Simulation summary

Formula & Symmetry & Case & Method & Principal ¹³C hyperfine value (smallest in size) [MHz] & Principal ¹³C hyperfine value (middle in size) [MHz] & Principal ¹³C hyperfine value (largest in size) [MHz] & Core-polarization part of the isotropic ¹³C hyperfine coupling [MHz] \\
\hline
4H-SiC & - & $\mathrm{Ga_{Si}}$–$\mathrm{Sc_{Si}}$ center, 4H polytype, charge -1, spin 1/2, on the hexagonal site of Si and the quasi-cubic site of Si, about Cs symmetry, nucleus: C with 3 Si at 1.82 to 1.85 Å and 1 Sc at 2.10 Å, 3.59 Å from the atom with the most spin, mean of 2 alike & hybrid DFT (HSE06) & -0.42 & -0.84 & 7.80 & -2.94 \\
C & Fd-3m & Se on C's site, charge +1, spin 1/2, about Cs symmetry, nucleus: C with 3 C at 1.50 to 1.53 Å and 1 Se at 1.79 Å, 1.79 Å from the atom with the most spin & hybrid DFT (HSE06) & 55.4 & 56.9 & 92.0 & -12.9 \\